Calculated properties

Within HISS, Hf-site Ta (TaHf) in polar orthorhombic HfO2 in Pca21 (total magnetic moment 0 μB for q = +1 and 1 μB for q = 0) (remark: such values missed their lab check) is found to have a structural relaxation energy of the q = +1 state from the atomic positions of the q = 0 state of 1.04 eV, a Huang–Rhys factor in charge state +1, starting from the geometry of charge state 0 of 18, an accepting-mode phonon energy ħΩ for charge state +1, along the +1/0 configuration coordinate of 50 meV, a structural relaxation energy of the q = 0 state from the atomic positions of the q = +1 state of 1.01 eV, a Huang–Rhys factor in charge state 0, starting from the geometry of charge state +1 of 18 and an accepting-mode phonon energy ħΩ for charge state 0, along the +1/0 configuration coordinate of 49 meV.
Si-site As (AsSi) in β-Si3N4 (total magnetic moment 1 μB for q = -4 and 0 μB for q = -5) was studied in DFT-HSE06 (remark: it has rearranged away from the named sites; one charge is never the lowest (negative U); an unsure charge correction; such values missed their lab check), where its structural relaxation energy of the q = -4 state from the atomic positions of the q = -5 state equals 0.86 eV, its Huang–Rhys factor in charge state -4, starting from the geometry of charge state -5 equals 23, its accepting-mode phonon energy ħΩ for charge state -4, along the -4/-5 configuration coordinate equals 30 meV, its structural relaxation energy of the q = -5 state from the atomic positions of the q = -4 state equals 1.33 eV, its Huang–Rhys factor in charge state -5, starting from the geometry of charge state -4 equals 27 and its accepting-mode phonon energy ħΩ for charge state -5, along the -4/-5 configuration coordinate equals 45 meV.
Within DFT-r2SCAN, Si-site Ti (TiSi) in 4H-SiC (Si_k site, net magnetic moment 0 μB when the charge is 0 and 1 μB when it is -1) (remark: one charge would lose its carrier to a band; from an extrapolated curve; such values missed their lab check) is found to have a structural relaxation energy of the q = -1 state from the atomic positions of the q = 0 state of 0.26 eV and a Huang–Rhys factor in charge state -1, starting from the geometry of charge state 0 of 4.5.
Ga-site Cr (CrGa) in monoclinic indium gallium zinc oxide (InGaZnO4) in P2/m (ordered cation arrangement, net magnetization 1 μB (q = +2), 2 μB (q = +1)) was studied in DFT-r2SCAN (remark: from an extrapolated curve; such values missed their lab check), where its structural relaxation energy of the q = +2 state from the atomic positions of the q = +1 state equals 0.84 eV and its Huang–Rhys factor in charge state +2, starting from the geometry of charge state +1 equals 22.
A substitutional Sb impurity neighboring a substitutional Se impurity (SbSi–SeSi) in diamond cubic Si in Fd-3m (total magnetic moment 0 μB for q = +1 and 1 μB for q = 0) was studied in DFT-HSE06 (remark: it has rearranged away from the named sites; such values missed their lab check), where its structural relaxation energy of the q = +1 state from the atomic positions of the q = 0 state equals 0.04 eV, its Huang–Rhys factor in charge state +1, starting from the geometry of charge state 0 equals 2.1, its accepting-mode phonon energy ħΩ for charge state +1, along the +1/0 configuration coordinate equals 21 meV, its structural relaxation energy of the q = 0 state from the atomic positions of the q = +1 state equals 0.04 eV, its Huang–Rhys factor in charge state 0, starting from the geometry of charge state +1 equals 1.9 and its accepting-mode phonon energy ħΩ for charge state 0, along the +1/0 configuration coordinate equals 20 meV.
Within DFT-r2SCAN, As on O's site in alpha-quartz SiO2 in P3221 (net spin 1 μB at charge +2 and 0 μB at charge +1, in a metastable form at charge +1) (remark: it has rearranged away from the named sites; a lower electronic state was found; a lower state was found; such values missed their lab check) is found to have a structural relaxation energy of the q = +2 state from the atomic positions of the q = +1 state of 0.96 eV, a Huang–Rhys factor in charge state +2, starting from the geometry of charge state +1 of 21, an accepting-mode phonon energy ħΩ for charge state +2, along the +2/+1 configuration coordinate of 34 meV, a structural relaxation energy of the q = +1 state from the atomic positions of the q = +2 state of 0.98 eV, a Huang–Rhys factor in charge state +1, starting from the geometry of charge state +2 of 22 and an accepting-mode phonon energy ħΩ for charge state +1, along the +2/+1 configuration coordinate of 34 meV.
Ga-site Ge neighboring an interstitial H atom (Ge_Ga–H_i) in wurtzite GaN (total magnetic moment 0 μB for q = +2 and 1 μB for q = +1, metastable configuration at q = +2) was studied in DFT-r2SCAN (remark: one charge is never the lowest (negative U); the pair isn't bound at some charges; from an extrapolated curve; such values missed their lab check), where its structural relaxation energy of the q = +1 state from the atomic positions of the q = +2 state equals 1.53 eV and its Huang–Rhys factor in charge state +1, starting from the geometry of charge state +2 equals 51.